Simulation summary

- rhombohedral barium ruthenium tungsten oxide Ba<sub>4</sub>Ru<sub>2</sub>WO<sub>12</sub> (R3m): r²SCAN hull distance 0.0 meV/atom, energy of cohesion 5.69 eV/atom, calculated density 7.12 g cm⁻³, ΔH<sub>f</sub> (incl. SOC) -2.387 eV/atom
- rhombohedral rhodium titanium selenide RhTi<sub>3</sub>Se<sub>6</sub> (R-3): r²SCAN average Bader charge of Rh 0.25 e, average Bader charge of Ti 1.63 e, average Bader charge of Se -0.85 e
- orthorhombic AgLiGeO<sub>3</sub> (Pnma): r²SCAN nearest-neighbour Ge–O distance 1.80 angstrom, nearest-neighbour Li–O distance 1.87 angstrom, nearest-neighbour Ag–O distance 2.12 angstrom
- monoclinic Y<sub>5</sub>AsTe<sub>5</sub> (C2/m): r2SCAN+rVV10 nearest-neighbour Y–As distance 2.86 angstrom, nearest-neighbour Y–Te distance 3.00 angstrom
- triclinic C<sub>12</sub>H<sub>10</sub>BiCl<sub>3</sub>N<sub>2</sub> (P-1): r2SCAN+rVV10 Pugh's ratio B/G 2.12, longitudinal wave velocity 3.64 km s⁻¹, shear-wave speed c<sub>s</sub> 1.96 km s⁻¹, average speed of sound 2.19 km s⁻¹, θ<sub>D</sub> 284 K, minimum lattice thermal conductivity 0.80 W/m·K
- MgNi4Zn3 (P4/mmm): r²SCAN ΔE<sub>f</sub> -0.22 eV/atom
- monoclinic Ni-Ga compound Ni<sub>13</sub>Ga<sub>5</sub> (C2/m): r²SCAN product of resistivity and electron mean free path along the least favourable axis 24.6 ×10⁻¹⁶ Ω m², transport spin polarization P<sub>t</sub> -3 %
- tetragonal Ce<sub>2</sub>Ba<sub>3</sub>O<sub>5</sub>Cl<sub>2</sub> (I4/mmm): HSE06 theoretical E<sub>g</sub> 1.44 eV